Calculated properties

Crystal; Symmetry; System; Theory; Remark; Result
cubic LiCu2Si; Fm-3m, no. 225; -; r2SCAN; -; density of states within about 0.4 eV of the Fermi level 0.208 states/eV per atom
monoclinic ordered Mg0.75Zn0.25Cu2; Cm, no. 8; neutral Zn_Cu defect (site 2 of 6), 36-atom cell, from the pure elements; r2SCAN; -; formation energy -0.22 eV
orthorhombic ordered ZrS1.5Se0.5; Pmn21, no. 31; atomically thin sheet, 4 layers; HSE06+D3; doubtful; electron affinity 5.29 eV
cubic TiCu2Al; Fm-3m, no. 225; Zn_Al defect, 1 in 8; r2SCAN; -; "lattice constant a 5.975 Å; mean distance from the doped site to its 8 nearest neighbours 2.590 Å; change in volume per atom -0.326 %"
MgV5Ru6; -; (001) film, about 13 Å thick ({110} on the underlying cubic axes), with Fe for the outermost Ru; r2SCAN; doubtful; calculated band gap 0.00 eV
InSiO3; P-31m; -; PBEsol; -; volume 13.4 Å³ per atom
orthorhombic ScCoH3; Cmcm, no. 63; neutral Vac_H defect (4-fold site), 40-atom cell, from the pure elements; LDA; doubtful: it includes the strain energy of another functional's geometry; formation energy 1.14 eV
cubic ScMnFe4; F-43m, no. 216; neutral Vac_Mn defect, 24-atom cell, from the pure elements; PBEsol; -; formation energy 2.58 eV
LiH3O2; C2/m; neutral H vacancy (site 2 of 2), 48-atom cell, from the pure elements; r2SCAN+D4; doubtful: it includes the strain energy of another functional's geometry; formation energy 3.08 eV
monoclinic BeCdZn2S4; Cm, no. 8; neutral Vac_S defect (site 5 of 8), 32-atom cell; HSE06; -; "calculated widest gap near the Fermi level 2.499 eV; calculated gap between filled and empty levels 2.499 eV"
trigonal MoAlN2; P3m1, no. 156; -; r2SCAN; -; "lattice constant a 2.994 Å; lattice constant c 5.733 Å; density 5.633 g/cm³; mean distance to the nearest neighbour 1.905 Å; shortest distance between two atoms 1.841 Å"
hexagonal ScHfZr6; P-6m2, no. 187; W_Zr defect (site 1 of 2), 1 in 18; r2SCAN+SOC; -; density of states within about 0.4 eV of the Fermi level 0.918 states/eV per atom
orthorhombic Hf6CuZn5 (001) surface; Immm, no. 71; 6.9 Å film; r2SCAN; -; "mean distance to the nearest neighbour 2.802 Å; distance between the film's outermost nuclei 4.757 Å; shortest distance between two atoms 2.771 Å"
tetragonal Nb8Co; I4/mmm, no. 139; -; PET-OMat-S (machine-learned potential); -; "elastic constant C44 22.68 GPa; Poisson's ratio (Hill average) 0.412; longitudinal speed of sound in a polycrystal 5.118 km/s; transverse speed of sound in a polycrystal 1.976 km/s; elastic Debye temperature 257.1 K"
In2PAs; Pmn21; (100) surface, 10.6 Å film; HSE06; -; surface energy 0.62 J/m²
AuAg5; P-62m; (10-10) surface, 12.9 Å film; PBEsol; -; surface energy 1.15 J/m²
LaYRuCu; F-43m; (110) surface, 9.8 Å film; WC; doubtful; density of states within about 0.2 eV of the Fermi level 0.708 states/eV per atom
orthorhombic ordered PbS0.2Se0.4Te0.4; Immm, no. 71; -; WC; doubtful; hole mass (harmonic mean over directions) 0.115 m_e
SrZnO2; Pnma; (010) surface, 8.3 Å film; HSE06; -; surface energy 1.41 J/m²
monoclinic Sc3RhGaAl2SnGe; Pm, no. 6; -; HSE12; -; calculated band gap 0.00 eV
rhombohedral Mn2Cr3AlSe8; R-3m, no. 166; neutral Mn_Cr defect, 28-atom cell, from the pure elements; HSE06; doubtful: it includes the strain energy of another functional's geometry; formation energy 0.76 eV
Y2SiSe; I41/amd; -; PBEsol; -; bulk modulus 77 GPa
tetragonal ordered Ta0.5Nb0.5W0.5Mo0.5 (110) surface; P4mm, no. 99; 11.3 Å film; TM; -; work function 4.69 eV
CoNi; Pnma; (100) surface, 8.5 Å film; r2SCAN+rVV10; -; "density of states within about 0.2 eV of the Fermi level 0.755 states/eV per atom; spin polarisation near the Fermi level -65.12 %; largest spin moment on one atom 2.111 μB"